Simulation summary

PBEsol gives U2Ni3Al in P63/mmc a D(E) averaged from about 0.4 eV below to about 0.4 eV above E$_{F}$ of 1.794 states/eV per atom, a spin polarisation in the vicinity of the Fermi level of 17.94 % and a maximum local spin moment of 0.809 Bohr magnetons. r2SCAN predicts that monoclinic Pt$_{2}$Co$_{4}$NiAl$_{7}$ in Pm, no. 6 has a D(E) averaged from about 0.4 eV below to about 0.4 eV above E$_{F}$ of 0.275 states/eV per atom, a spin polarisation in the vicinity of the Fermi level of 26.34 %, a maximum local spin moment of 0.940 Bohr magnetons and an E$_{mix}$ (ref. Pt$_{2}$Ni$_{5}$Al$_{7}$ and Pt$_{2}$Co$_{5}$Al$_{7}$, both P2/m) of -7.717 meV atom⁻¹. HSE06 gives cubic IrPd$_{7}$ in Fm-3m, no. 225 a D(E) averaged from about 0.4 eV below to about 0.4 eV above E$_{F}$ of 1.145 states/eV per atom. HSE06 gives a neutral native Si interstitial in monoclinic Sr$_{9}$CaSi$_{6}$ in C2/m, no. 12 (calculated in a cell of 32 atoms) a D(E) averaged from about 0.4 eV below to about 0.4 eV above E$_{F}$ of 0.380 states/eV per atom. r2SCAN gives a neutral Sc vacancy (site 2 of 2) in tetragonal MgSc$_{3}$Pd$_{12}$ in P4/mmm, no. 123 (calculated in a cell of 32 atoms) a D(E) averaged from about 0.4 eV below to about 0.4 eV above E$_{F}$ of 0.764 states/eV per atom. SCAN+rVV10 predicts that a P atom occupying a S lattice site (site 1 of 3) in trigonal HfSnS$_{3}$Te in P3m1, no. 156 (1 in every 12 substituted) has a D(E) averaged from about 0.4 eV below to about 0.4 eV above E$_{F}$ of 0.257 states/eV per atom. rev-vdW-DF2 predicts that monoclinic Ta$_{4}$WTe$_{10}$ in Cm, no. 8 has a D(E) averaged from about 0.4 eV below to about 0.4 eV above E$_{F}$ of 0.601 states/eV per atom. PBEsol predicts that tetragonal V$_{5}$Se$_{4}$ in I4/m, no. 87 has a D(E) averaged from about 0.4 eV below to about 0.4 eV above E$_{F}$ of 0.714 states/eV per atom.